Calculated properties

[rev-vdW-DF2] monoclinic PbS2O8 (#12): threshold energy for strong absorption (10 per micrometer) = 1.442 eV, reflectivity R(λ = 589 nm) = 33.73 %, RI at 589 nm = 0.792, extinction coefficient at 589 nm = 1.253, RI at 193 nm = 1.548, extinction coefficient at 193 nm = 0.328
[SCAN] delafossite AlAgO2 (#166), +1.5% uniaxial strain along [11-20]: threshold energy for strong absorption (10 per micrometer) = 3.283 eV, reflectivity R(λ = 589 nm) = 18.17 %, RI at 589 nm = 2.486, extinction coefficient at 589 nm = 0.000, RI at 193 nm = 0.899, extinction coefficient at 193 nm = 1.106
[PBEsol] rhombohedral Sn3In3SrBa2H3 (#146): threshold energy for strong absorption (10 per micrometer) = 1.274 eV, reflectivity R(λ = 589 nm) = 54.77 %, RI at 589 nm = 4.790, extinction coefficient at 589 nm = 2.972, RI at 193 nm = 0.674, extinction coefficient at 193 nm = 1.715
[PBEsol] monoclinic CdI3 (#5), +2.4% biaxial strain in the (100) plane, other dimensions held: threshold energy for strong absorption (10 per micrometer) = 2.193 eV, reflectivity R(λ = 589 nm) = 28.95 %, RI at 589 nm = 3.313, extinction coefficient at 589 nm = 0.224, RI at 193 nm = 2.151, extinction coefficient at 193 nm = 1.174